First-principles data

| Crystal | Symmetry | System | Theory | Remark | Result | measured |
|---|---|---|---|---|---|---|
| LaAl2Ge2 | - | (11-20) thin film, thickness ~8 Å, Y replacing the outermost La atoms | HSE06 hybrid DFT | - | calculated band gap 0.0 eV | - |
| InSnBi | No. 216 | (110) face, 12.9 Å slab | HSE06 hybrid DFT | - | workfunction 4.2 eV | - |
| TiCoPtGa | No. 160 | - | PBEsol+DMFT | - | largest long-lived d-shell local moment in the paramagnetic state 1.261 Bohr magnetons; maximum equal-time d-shell moment 1.668 Bohr magnetons | - |
| hafnium oxide (HfO2) | No. 12 | (100) face, 5.2 Å slab | r2SCAN meta-GGA | - | EA 2.8 eV | HfO2 (phase not stated): electron affinity = 2.5 eV |
| MgPd3Cu2 | No. 164 | (10-10) face, 14.7 Å slab | r2SCAN meta-GGA | - | workfunction 4.6 eV | - |
| Pd11SiIn4 | No. 8 | closely spaced dopants | r2SCAN+SOC | doubtful: it includes the strain energy of another functional's geometry | E_int of the pair (< 0 for attraction) -0.864 eV | - |
| HfZr5FeNi | No. 42 | - | PBEsol+DMFT | - | largest long-lived d-shell local moment in the paramagnetic state 0.525 Bohr magnetons; maximum equal-time d-shell moment 1.781 Bohr magnetons; quasiparticle mass enhancement factor m*/mb 1.216 | - |
| TaMoS4 | No. 51 | isolated sheet, 2 monolayers | vdW-DF3-opt2 | - | density of states within about 0.2 eV of the Fermi energy 0.474 states/eV per atom | - |
| Mg3HfTi2N6 | No. 12 | - | r2SCAN meta-GGA | - | mean bond length at the Ti site for 6-fold coordination 2.104 Å | - |
| PdNiAu6 | No. 139 | - | DFT (PBEsol) | - | ΔHf 0.0 eV atom⁻¹ | - |
| BaMgS2 | No. 59 | (010) face, 12.5 Å slab | mBEEF | - | ionization energy 5.0 eV | - |
| Ca5Ga3 | No. 69 | Sr-for-Ca substitution (4-fold site), 1-in-20 replacement | HSE12s | - | density of states within about 0.4 eV of the Fermi energy 0.587 states/eV per atom | - |
| Ti2As | I4/mmm | (001) surface, 21.1 Å film | DFT (PBEsol) | - | γ_surf 1.8 J m-2 | - |
| In2Ga3P4As | Cm | - | PET-OMat-S (machine-learned potential) | - | volume per atom 24 Å³ per atom | - |
| BaAs2P | No. 12 | (001) face, 13.5 Å slab | r2SCAN meta-GGA | - | calculated band gap 0.6 eV | - |
| Mg2AgF5 | No. 63 | - | HSE06 hybrid DFT | - | calculated band gap 4.3 eV | - |
| Y5ZrSb6 | No. 12 | neutral Y monovacancy (site 1 of 3), 36-atom supercell, elemental reference states | DFT (PBEsol) | doubtful | defect formation enthalpy ΔHf 3.9 eV | - |
| wolframite-type magnesium tungstate | No. 13 | Lu-for-W substitution, 1-in-8 replacement | r2SCAN meta-GGA | doubtful: two programs disagree under PBEsol | substitutional energy 4.2 eV | - |
| Y2TeSe | R3m | P substituting for Se, 1 in 7 | r2SCAN+D3(BJ)+SOC | - | density of states within about 0.4 eV of the Fermi energy 0.277 states/eV per atom | - |
| Mn3FeB4 | No. 6 | - | DFT (PBEsol) | - | density of states within about 0.4 eV of the Fermi energy 0.553 states/eV per atom; spin polarization ratio near the Fermi energy -10.48 %; maximum spin magnetic moment on a single atom 1.801 Bohr magnetons | - |
| Sc2Ir6B | Fm-3m | (111) surface, 18.4 Å film | r2SCAN meta-GGA | - | ⟨dNN⟩ 2.238 Å; height difference between the highest and lowest nuclei in the film 16.30 Å; shortest interatomic distance d_min 2.058 Å | - |
| Hf3AlN2 | No. 194 | neutral Hf on the Al site, simulation box of 48 atoms | r2SCAN meta-GGA | - | average outward displacement of the defect's nearest neighbors 0.035 Å; maximum host-atom displacement Δr_max 0.127 Å | - |
| RhPt4Al5 | No. 83 | (110) face, 14.3 Å slab | r2SCAN meta-GGA | - | ⟨dNN⟩ 2.556 Å; height difference between the highest and lowest nuclei in the film 13.18 Å; shortest interatomic distance d_min 2.488 Å | - |
| K2CdGeSe3S | No. 8 | - | HSE06 hybrid DFT | - | volume per atom 28 Å³ per atom | - |